SevenNet-0 (machine-learned potential) run on In1 Pd3 Sn2 in C2/m, Ga substitutional on In (Ga_In), substitution level 1/6 finished: substitution energy = 0.01 eV
PBEsol run on Ge1 Hf1 S1 (100) in P4/nmm, d_slab = 3.6 Å finished: mean distance to the nearest neighbour = 2.468 Å, distance between the film's outermost nuclei = 3.030 Å, shortest distance between two atoms = 2.457 Å
HISS run on AgInTiS3 in Cmcm, (010) surface, 22.7 Å film finished: calculated smallest direct gap = 0.502 eV
v2-sregTM run on Au1 Fe2 Pt1, (110)-oriented film, with a thickness of about 8 Å finished: work function = 4.95 eV
r2SCAN run on ordered Sn0.25Ge0.625Si0.125 in Pmm2, As substitutional on Si (As_Si), substitution level 1/4 finished: lattice constant a = 4.180 Å, lattice constant b = 4.169 Å, lattice constant c = 11.79 Å, mean distance from the doped site to its 4 nearest neighbours = 2.623 Å, change in volume per atom = 1.262 %
PBEsol run on ScCu4Ga3O8 in P2/m, Si substituting for Ga (site 3 of 3), 1 in 6 finished: substitution energy = -0.22 eV
PBEsol run on Cu1 Ga3 In1 in P21/m finished: bulk modulus = 69 GPa
HISS run on C1 N2 Nb2 Ta1 in P3m1, O substitutional on C (O_C) (site 1 of 2), substitution level 1/8 finished: density of states within about 0.4 eV of the Fermi level = 0.217 states/eV per atom